[LAK with a full core hole on r²SCAN geometries] amorphous indium-gallium oxide (2:1 In:Ga), O atom (neighbours Ga at 1.82 Å (which has 4 O), In at 2.15 Å (6 O), In at 2.16 Å (6 O), In at 2.56 Å (6 O)), defect-free, melt-quenched sample 5, broadened by 1 eV, energy scale aligned to the experimental peak of ZnO (remark: not checked against measurements; a learned potential made the glass): peak cross-section of the O K-edge absorption (1st of 3 peaks) = 1.07 Mb, peak cross-section of the O K-edge absorption (2nd of 3 peaks) = 0.66 Mb, peak cross-section of the O K-edge absorption (3rd of 3 peaks) = 0.83 Mb
[hybrid DFT (HSE06)] cubic yttria, Ca-H pair (Ca_Y–Hᵢ), lowest-energy configuration for each charge state (remark: the supercell may bias an open shell's anisotropy; its two charges lie on unlike sites or axes; not checked against measurements): transition level above the valence band top at a hydrostatic volume change of -1.5% (+1/0) = 0.358 eV, transition level above the valence band top at a hydrostatic volume change of +1.5% (+1/0) = 0.407 eV, transition level above the valence band top at -2% biaxial strain in the (001) plane in the most favourable orientation (+1/0) = 0.442 eV, transition level above the valence band top at +2% biaxial strain in the (001) plane in the most favourable orientation (+1/0) = 0.397 eV, transition level above the valence band top at -1% strain under uniaxial stress along [110] in the most favourable orientation (+1/0) = 0.389 eV, transition level above the valence band top at +1% strain under uniaxial stress along [110] in the most favourable orientation (+1/0) = 0.388 eV
[r²SCAN on HSE06 geometries] beta-Ga2O3 (C2/m), Al on Ga's site next to Zn on Ga's site, charge +1, spin 1, on the Ga site with 4 O at a mean 1.84 Å and the Ga site with 6 O at a mean 2.00 Å, about C1 symmetry, nucleus: O with 2 Ga at 1.91 to 2.02 Å and 1 Zn at 2.00 Å, 3.13 Å from the atom with the most spin: quadrupole coupling eQVzz/h of ¹⁷O = -7.29 MHz, net spin on the atom (in its Voronoi cell) = 0.611 electrons
[harmonic transition-state theory on r²SCAN+rVV10//rev-vdW-DF2] the reaction AlClI3* → AlClI2* + I* on Al/Cu-terminated η2-CuAl(001) (axes b < c < a) (remark: the same calculation in rev-vdW-DF2 missed its lab check on barriers): log10 of the forward rate constant in s⁻¹ (200 °C) = 12.1, log10 of the forward rate constant in s⁻¹ (300 °C) = 12.1, log10 of the forward rate constant in s⁻¹ (400 °C) = 12.1, log10 of the backward rate constant in s⁻¹ (300 °C, per site at unit coverages) = 10.2
[ωB97M-V/SMD//B3LYP-D4 with no outer waters] aqueous [V(NH3)(OH)(H2O)4]²⁺, octahedral, triplet: HOMO energy = -9.856 eV, LUMO energy (may be a diffuse state) = -0.109 eV, continuum solvation energy = -930.2 kJ/mol, dipole moment (about the center of mass) = 6.78 D
[r²SCAN+rVV10] Si₂H₆ on fluorinated r-TiO₂(110) with terminal and bridging F densities of 5.2 and 5.2 nm⁻², non-dissociative adsorption, θ = 0.87 nm⁻² (remark: the surface is metastable, as it has a lower form; at best metastable, as a reacted form is lower in r2SCAN+rVV10): deformation energy of the surface = 0.00 eV, deformation energy of the adsorbate = 0.00 eV, interaction energy of the deformed adsorbate and surface = -0.28 eV, nonlocal dispersion term of the adsorption energy = -0.20 eV
[CCSD(T)//ωB97X-D3(BJ)] the gas-phase ligand exchange SiF4 + BBr3 → SiBrF3 + BBr2F (remark: not checked against measurements; its basis overbinds saddles with such heavy atoms, so the barrier is probably too low): activation enthalpy at 298 K (from separated reactants, singlet path) = 126.0 kJ/mol
[hybrid DFT (HSE06)] C vacancy near the interface of SiO₂ on the polar faces of 4H-SiC (model 3), SiO₂ on C-face 4H-SiC(0001̄), interface 2, 0.7 Å deep in the 4H-SiC, site with 4 Si neighbours (remark: one site in one model; the defect moves or rebonds away from this site; includes a wider rearrangement of the stack; not converged with the cell's size; this method missed its lab check; includes rebonding): mass-weighted displacement ΔQ between the charge states (+2/0) = 10.4 amu^½ Å
[r²SCAN+rVV10] Al₃O₃N glass, reaction Al-O + H2 → Al-H + H-O of one molecule with one Al-O bond, at one 1.84 Å bond picked as typical, with the attacked Al bonded to 3 O and 1 N, and the leaving O to 3 Al at angles of 112° and 141° to the bond, before the molecule comes (remark: a learned potential made the glass): Bader charge of the attacked Al = 2.46 e, Bader charge of the leaving O = -1.68 e
[rev-vdW-DF2] bond scission in SiH₃N(CH₃)₂* giving N(CH₃)₂* and SiH₃* on the Si-terminated (101̄2) facet of TaSi₂ bearing 11.8 Si adatoms per nm², simulation cell of 1.53 nm² in the surface plane (remark: not checked against measurements): reaction energy (each species adsorbed separately) = -0.62 eV
[PBEsol on rescaled r²SCAN geometries] Cu (copper) (Fm3̄m), (111) cleavage with Bi replacing Cu atoms at the fracture plane, Γ_Bi = 9.04 nm⁻² (1 per 2 primitive 2D cells), cell charge q = 0, cleaved between atomic planes spaced by 2.06 Å (remark: not checked against measurements; the guests by themselves already part the crystal): change in the rigid work of separation per Bi atom (from the pure crystal's) = -1.49 eV, peak traction (in rigid separation, estimated at r2SCAN's peak opening) = 7.62 GPa, relative change in the peak traction (from the pure crystal's, estimated at r2SCAN's peak opening) = -67.7 %
[HISS] α-quartz silica, C-P pair (CO–PSi), net magnetization 1 μB (q = +2), 2 μB (q = +1), metastable geometry for q = +1 (remark: one charge is never the lowest (negative U); it has rearranged away from the named sites; the pair isn't bound at some charges): mass-weighted displacement ΔQ between the charge states (+2/+1) = 10.51 amu^½ Å, largest displacement of an atom between the charge states (+2/+1) = 0.74 Å